Q: What does DFT (r2SCAN) give for CrB-type NbB(010) in Cmcm?
A: The work function Φ is 3.92 eV.
Measurements on NbB (Cmcm) find a work function of 3.61 eV (298 K).

Task: estimate the DFT (r2SCAN) result for Th<sub>2</sub>TiAl<sub>3</sub>(01-15) in R-3m.
Answer: work function Φ 3.69 eV